{"compound": "W (110), bare", "system": "tris(tert-butoxy)(hydroxy)silane adsorbed on a full inhibitor layer of aniline (bound by aniline → C6H6N* + ½ H2; 2.7 per nm²), less one molecule per cell,, surface cell area 1.48 nm²", "method": "r²SCAN+rVV10", "remark": "not checked against measurements", "molecular E_ads, negative for exothermic adsorption [eV]": -1.57}
{"compound": "bare TiN(100)", "system": "bis(cyclopentadienyl)nickel adsorbed on a full inhibitor layer of butanethiol (bound by BuSH → C4H9S* + ½ H2; 5.6 per nm²), less one molecule per cell,, 1.78 nm² cell", "method": "rev-vdW-DF2//r²SCAN+rVV10", "remark": "not checked against measurements; the reference layer relaxed to a lower form", "molecular E_ads, negative for exothermic adsorption [eV]": -0.41}
{"compound": "Pt (111), bare", "system": "MoO2Cl2 adsorbed on a full inhibitor layer of butylphosphonic acid (bound by BuPO3H2 → PC4H10O3* + ½ H2; 4.8 per nm²), surface cell area 1.67 nm²", "method": "rev-vdW-DF2//r²SCAN+rVV10", "remark": "not checked against measurements", "molecular E_ads, negative for exothermic adsorption [eV]": -0.56}
{"compound": "Mo (110), bare", "system": "reaction C2H5O* → C2H4 + OH* at a full inhibitor layer of ethanol (bound by EtOH → C2H5O* + ½ H2; 5.9 per nm²), surface cell area 1.54 nm²", "method": "transition-state theory on optB88-vdW//r²SCAN+rVV10", "remark": "r2SCAN+rVV10 missed its lab check on layers' densities and losses; the loss may only thin the layer; the reference surface relaxed to a lower form; with estimated vibrations", "log10 of net reaction events per site per second at 150 °C, disregarding competing reactions": -5.6, "log10 of net reaction events per site per second at 250 °C, disregarding competing reactions": -1.9, "log10 of net reaction events per site per second at 350 °C, disregarding competing reactions": 0.6, "log10 of net reaction events per site per second at 450 °C, disregarding competing reactions": 2.3}
{"compound": "Co (0001), bare", "system": "reaction C2H5O* + H2O → EtOH + OH* at a full inhibitor layer of ethanol (bound by EtOH → C2H5O* + ½ H2; 5.4 per nm²), surface cell area 1.47 nm²", "method": "RPBE//r²SCAN+rVV10", "remark": "r2SCAN+rVV10 missed its lab check on layers' densities and losses; the top comes before the co-reactant splits", "apparent barrier (transition state vs. separated reactants) [eV]": 0.85}
{"compound": "amorphous MoO3, OH coverage 4.1 nm⁻² (native MoOx model)", "system": "bis(ethylcyclopentadienyl)ruthenium adsorbed on a full inhibitor layer of acetic acid (bound by AcOH + OH* → C2H3O2* + H2O; 4.1 per nm²), surface cell area 1.46 nm²", "method": "r²SCAN+rVV10", "remark": "not checked against measurements; a structure isn't fully relaxed; its electronic state is in doubt; one patch of a glass that a learned potential made; the reference layer relaxed to a lower form", "molecular E_ads, negative for exothermic adsorption [eV]": -0.70}
{"compound": "Cu (100), bare", "system": "reaction Ru(EtCp)2 → C14H17Ru* + H* (by C-H scission; Ru(EtCp)2 = bis(ethylcyclopentadienyl)ruthenium), surface cell area 1.01 nm²", "method": "RPBE//r²SCAN+rVV10", "remark": "not checked against measurements", "ΔE, separated reactants → adsorbed products [eV]": 1.51}
{"compound": "amorphous WO3 with 4.1 OH per nm² (a model of tungsten's native oxide), carrying the product of O-H* + Mo(NtBu)2(NMe2)2 → O-Mo(NtBu)2(NMe2)* + HNMe2", "system": "reaction Mo(NtBu)2(NMe2)* + H2 → MoH(NtBu)2* + HNMe2, 1.46 nm² cell", "method": "HSE06-D3(BJ)//r²SCAN+rVV10", "remark": "not checked against measurements; one patch of a glass that a learned potential made; the precursor's own reaction is doubtful", "reaction barrier from the adsorbed state [eV]": 1.23, "apparent barrier (transition state vs. separated reactants) [eV]": 1.16, "ΔE, separated reactants → adsorbed products [eV]": -0.38, "reaction energy between isolated reactants and isolated products [eV]": 0.52, "reaction energy for desorption of the gaseous product [eV]": 0.90}
{"compound": "amorphous Si3N4, surface groups: 4.3 NH2/nm² + 4.3 NH/nm²", "system": "reaction [C9H21NO3Si]H* + Hf(NMe2)4 → [C9H21NO3Si]Hf(NMe2)3* + HNMe2 (Hf(NMe2)4 = tetrakis(dimethylamido)hafnium) at a full inhibitor layer of (3-aminopropyl)triethoxysilane (bound by APTES → SiC9H22NO3* + H*; 1.7 per nm²), less one molecule per cell,, surface cell area 1.16 nm², p = 10 Pa", "method": "transition-state theory on HSE06-D3(BJ)//r²SCAN+rVV10", "remark": "not checked against measurements; its edge-sharing tetrahedra may be unusually reactive; one patch of a glass that a learned potential made; the slab has a lower form; with estimated vibrations", "log10 of net reaction events per site per second at 150 °C, disregarding competing reactions": -15.6, "log10 of net reaction events per site per second at 250 °C, disregarding competing reactions": -14.2, "log10 of net reaction events per site per second at 350 °C, disregarding competing reactions": -13.2}
{"compound": "methyl-terminated amorphous SiO2 with residual OH (2.8 Si-CH3 and 1.4 OH per nm²), a model of SiOCH", "system": "reaction C7H5O2* + H* → C6H6 + CO2* at a full inhibitor layer of benzoic acid (bound by PhCOOH + OH* → C7H5O2* + H2O; 0.7 per nm²), surface cell area 1.45 nm²", "method": "rev-vdW-DF2//r²SCAN+rVV10", "remark": "r2SCAN+rVV10 missed its lab check on layers' densities and losses; one patch of a glass that a learned potential made; the slab may have a lower form", "ΔE_r (gaseous product desorbed) [eV]": 2.33}
{"compound": "bare Ru(0001)", "system": "reaction Hf(OtBu)4 → C16H35HfO4* + H* (by C-H scission; Hf(OtBu)4 = tetrakis(tert-butoxo)hafnium) at a full inhibitor layer of (dimethylamino)trimethylsilane (bound by SiMe3(NMe2) → SiC5H14N* + ½ H2; 1.9 per nm²), 1.57 nm² cell", "method": "r²SCAN+rVV10", "remark": "not checked against measurements; an unconfirmed saddle; the inhibitors move aside, over an unknown barrier", "reaction barrier from the adsorbed state [eV]": 1.32}
{"compound": "amorphous HfO2 film surface with an areal OH density of 6.7/nm²", "system": "reaction O-H* + HfCl4 → O-HfCl3* + HCl at a full inhibitor layer of 1,2-ethanedithiol (bound by ethanedithiol + OH* → C2H5S2* + H2O; 3.3 per nm²), less one molecule per cell,, surface cell area 1.19 nm²", "method": "r²SCAN+rVV10", "remark": "not checked against measurements; an unconfirmed saddle; one patch of a glass that a learned potential made", "apparent barrier (transition state vs. separated reactants) [eV]": -0.33, "reaction barrier from the adsorbed state [eV]": 0.96, "E_TS(inhibited) − E_TS(uninhibited), each at its best site [eV]": 1.31}
{"compound": "Si(100)-(2×1):NH2,H (one pair per dimer, NH2 confined to one side of the dimer row)", "system": "reaction Si-H* + Hf(NEtMe)4 → Si-Hf(NEtMe)3* + HNEtMe (Hf(NEtMe)4 = tetrakis(ethylmethylamido)hafnium), surface cell area 1.18 nm²", "method": "r²SCAN+rVV10", "newly formed Hf-Si bond length in the product [Å]": 2.80}
{"compound": "Si0.5Ge0.5(100) carrying OH on the Si and H on the Ge of each dimer, alternately on either side of the row", "system": "reaction Ge-H* + MoOCl4 → Ge-MoOCl3* + HCl, surface cell area 1.22 nm²", "method": "r²SCAN+rVV10", "remark": "this method missed its lab check on barriers; one random arrangement of the alloy", "apparent barrier (transition state vs. separated reactants) [eV]": -0.78}
{"compound": "amorphous Al2O3 with 7.2 OH per nm²", "system": "reaction Ru(acac)2(CO)2 → Ru(acac)2(CO)* + CO (Ru(acac)2(CO)2 = bis(acetylacetonato)dicarbonylruthenium), 2.22 nm² cell", "method": "HSE06-D3(BJ)//r²SCAN+rVV10", "remark": "r2SCAN+rVV10 missed its lab check on barriers; a higher saddle may lie on the way; an unconfirmed saddle; one patch of a glass that a learned potential made; the slab has a lower form", "reaction barrier from the adsorbed state [eV]": 1.93, "apparent barrier (transition state vs. separated reactants) [eV]": 0.35}